DFT results

Task: estimate the r2SCAN+rVV10 with HSE06 band edges result for Pca21 HfO2(210) on P3121 GeO2(10-10).
Answer: valence offset (film less substrate) 0.70 eV and conduction offset (film less substrate) 1.31 eV

Q: What does r2SCAN+rVV10 with HSE06 band edges give for the AlInP2(100) [P-4m2] [zincblende (110)]/RuSe2(100) [Pa-3] interface?
A: The valence offset (film less substrate) is 0.18 eV and the conduction offset (film less substrate) is 1.14 eV.

Task: estimate the r2SCAN+rVV10 with HSE06 band edges result for the SrCaGe(100) [Pnma]/MgO(100) [Fm-3m] interface.
Answer: valence offset (film less substrate) 4.56 eV and conduction offset (film less substrate) -1.28 eV

Task: estimate the r2SCAN+rVV10 with HSE06 band edges result for the TlAgTe(101) [Pnma]/OsAl2(101) [I4/mmm] interface.
Answer: valence offset (film less substrate) -0.68 eV and conduction offset (film less substrate) -0.83 eV

Q: What does r2SCAN+rVV10 with HSE06 band edges give for the ZrSiO4(100) [I41/amd]/GaSb(110) [F-43m] interface?
A: The valence offset (film less substrate) is -4.63 eV and the conduction offset (film less substrate) is 1.25 eV.

Q: What does r2SCAN+rVV10 with HSE06 band edges give for Fm-3m BaS(100) on Cc Ga2Se3(010)?
A: The valence offset (film less substrate) is -0.95 eV and the conduction offset (film less substrate) is 0.06 eV.

Task: estimate the r2SCAN+rVV10 with HSE06 band edges result for the PtO2(110) [Pnnm]/CuCl(110) [F-43m] interface.
Answer: valence offset (film less substrate) -0.31 eV and conduction offset (film less substrate) -0.56 eV

Q: What does r2SCAN+rVV10 with HSE06 band edges give for the BN(110) [F-43m]/MgTi2O5(001) [Cmcm] interface?
A: The valence offset (film less substrate) is 2.11 eV and the conduction offset (film less substrate) is 3.45 eV.

Task: estimate the r2SCAN+rVV10 with HSE06 band edges result for the BaS(100) [Fm-3m]/La2SiO5(010) [P21/c] interface.
Answer: valence offset (film less substrate) 1.61 eV and conduction offset (film less substrate) -1.57 eV

Q: What does r2SCAN+rVV10 give for the AgGaS2(110) [I-42d]/GaP(110) [F-43m] interface (remark: this method missed its lab check)?
A: The valence offset (film less substrate) is -0.14 eV and the conduction offset (film less substrate) is -0.34 eV.

Q: What does r2SCAN+rVV10 with HSE06 band edges give for I-42d CuInTe2(001) on I-42d CdSnAs2(100), fit 2 (remark: not checked against measurements)?
A: The valence offset (film less substrate) is 0.34 eV and the conduction offset (film less substrate) is 0.98 eV.

Task: estimate the r2SCAN+rVV10 with HSE06 band edges result for Pnma GeSe(100) on R-3m Ba2NF(10-11).
Answer: valence offset (film less substrate) -0.60 eV and conduction offset (film less substrate) -1.11 eV